Within ωB97M-V//ωB97X-D3(BJ), gaseous SbH (name: antimony monohydride) is found to have a Sb 5p share of the extra electron's orbital in the relaxed anion of 99 % and a root-mean-square radius of the extra electron's orbital in the relaxed anion of 2.0 Å. gaseous SbH2(NHMe) (name: dihydrido(methylamido)antimony) was studied in ωB97M-V//ωB97X-D3(BJ) (remark: the ion is at best metastable), where its Sb 5p share of the extra electron's orbital in the relaxed anion equals 59 %, its N 2p share of the extra electron's orbital in the relaxed anion equals 18 %, its H 1s share of the extra electron's orbital in the relaxed anion equals 11 %, its share of the extra electron's orbital in the relaxed anion that lies outside the free atoms' occupied shells equals 6 % and its root-mean-square radius of the extra electron's orbital in the relaxed anion equals 2.3 Å. Within ωB97M-V//ωB97X-D3(BJ), gaseous Sb(SiH3)2 (name: bis(silyl)antimony) is found to have a Sb 5p share of the extra electron's orbital in the relaxed anion of 87 %, a H 1s share of the extra electron's orbital in the relaxed anion of 8 % and a root-mean-square radius of the extra electron's orbital in the relaxed anion of 2.0 Å. gaseous Sb(SiMe3)3 (name: tris(trimethylsilyl)antimony) was studied in ωB97M-V//ωB97X-D3(BJ) (remark: the ion is at best metastable), where its Sb 5p share of the extra electron's orbital in the relaxed anion equals 36 %, its Si 3p share of the extra electron's orbital in the relaxed anion equals 29 %, its Si 3s share of the extra electron's orbital in the relaxed anion equals 15 %, its C 2p share of the extra electron's orbital in the relaxed anion equals 5 %, its H 1s share of the extra electron's orbital in the relaxed anion equals 5 % and its share of the extra electron's orbital in the relaxed anion that lies outside the free atoms' occupied shells equals 6 %.